Computed values

[r2SCAN+rVV10] cubic BaPtAs (space group P213): first moment of the normalized barium partial phonon density of states = 86 1/cm, first moment of the normalized platinum partial phonon density of states = 93 1/cm, first moment of the normalized arsenic partial phonon density of states = 176 1/cm